Computed values

r2SCAN predicts that Pt3TeS2Se3 (Cm) has a DOS within ~0.2 eV of EF of 0.101 states/eV per atom.
HSE06 predicts that a (001)-cut slab of Hf4VC5 (approximately 11 Å thick, {100} in cubic notation, with boron replacing the outermost carbon) (remark: doubtful) has a DOS within ~0.2 eV of EF of 0.305 states/eV per atom.
optB88-vdW gives the (100) HfAg3 surface (P4/nmm) (9.6-Å-thick slab) a DOS within ~0.2 eV of EF of 0.468 states/eV per atom.
WC gives TiMo3 (Cmmm) a DOS within ~0.2 eV of EF of 0.897 states/eV per atom and a mean magnitude of the group velocity on the Fermi surface of 4.350 10⁵ m/s.
r2SCAN gives the (001) YZn3 surface (Pnma) (14.9-Å-thick slab) a DOS within ~0.2 eV of EF of 0.563 states/eV per atom.
WC gives the (110) Co4PdAl5 surface (P4/mmm) (7.9-Å-thick slab) a DOS within ~0.2 eV of EF of 0.774 states/eV per atom.
HSE06 gives the (100) Co2PtNi surface (I4/mmm) (3.6-Å-thick slab) (remark: doubtful: the cells may be in different spin or electronic states, so their differences needn't come from the stated change) a DOS within ~0.2 eV of EF of 0.307 states/eV per atom, a spin polarization P close to the Fermi level of -4.55 % and a maximum site-projected spin moment of 2.442 μB.
HSE06 gives the (10-10) surface of Ca2Cu3Ga (P63/mmc) (13.8 Å film) a DOS within ~0.2 eV of EF of 0.357 states/eV per atom.
HSE06+D3(BJ) gives a 2D form of Ta2CrS5Se (Cm) (1-layer) a DOS within ~0.2 eV of EF of 0.230 states/eV per atom, a spin polarization P close to the Fermi level of -100 % and a maximum site-projected spin moment of 2.635 μB.
r2SCAN+SOC predicts that the (110) surface of V2Mo (I4/mmm) (12.8 Å film) has a DOS within ~0.2 eV of EF of 1.118 states/eV per atom.
optB88-vdW gives the (001) C54 TiGe2 surface (Fddd) (10.9-Å-thick slab) a DOS within ~0.2 eV of EF of 0.843 states/eV per atom.
HISS predicts that the (001) surface of Cu7GaAl4 (P-1) (19.0 Å film) has a DOS within ~0.2 eV of EF of 0.235 states/eV per atom.
r2SCAN+SOC predicts that the (100) PdTe5 surface (P2/m) (10.2-Å-thick slab) has a DOS within ~0.2 eV of EF of 0.524 states/eV per atom.
r2SCAN gives the (11-20) Co2NiCu surface (P3m1) (3.7-Å-thick slab) a DOS within ~0.2 eV of EF of 0.609 states/eV per atom and a maximum site-projected spin moment of 2.142 μB.
HSE06 predicts that the (101) PtPd2Al surface (I4/mcm) (11.1-Å-thick slab) has a DOS within ~0.2 eV of EF of 0.384 states/eV per atom.
HSE12s gives the (11-20) BaSrPtGe surface (R3m) (8.8-Å-thick slab) a DOS within ~0.2 eV of EF of 0.745 states/eV per atom.
PBEsol gives the (110) Au8Ag3In2 surface (Cmmm) (7.0-Å-thick slab) a DOS within ~0.2 eV of EF of 0.368 states/eV per atom.
vdW-DF2 predicts that FePt4Pd (P4/mmm) has a DOS within ~0.2 eV of EF of 1.236 states/eV per atom, a spin polarization P close to the Fermi level of 2.20 % and a maximum site-projected spin moment of 2.969 μB.
HSE06 gives the (100) CaNi2P4 surface (Fddd) (6.4-Å-thick slab) a DOS within ~0.2 eV of EF of 0.320 states/eV per atom.
optPBE-vdW gives the (10-11) surface of Co2ZnSn4 (R-3m) (3.6 Å film) (remark: doubtful) a DOS within ~0.2 eV of EF of 0.839 states/eV per atom.
PBEsol gives a (010)-cut slab of Nb2C (t ≈ 8 Å, outermost Nb atoms replaced with Ti) a DOS within ~0.2 eV of EF of 0.741 states/eV per atom.
r2SCAN predicts that NaNiO2 (Pmmn) has a DOS within ~0.2 eV of EF of 0.237 states/eV per atom.
vdW-DF-C09 predicts that the (11-20) CrIr2Pd surface (R-3m) (13.4-Å-thick slab) has a DOS within ~0.2 eV of EF of 0.992 states/eV per atom.
PBEsol gives the (100) Pd4AgSn surface (C2/m) (12.6-Å-thick slab) a DOS within ~0.2 eV of EF of 0.476 states/eV per atom.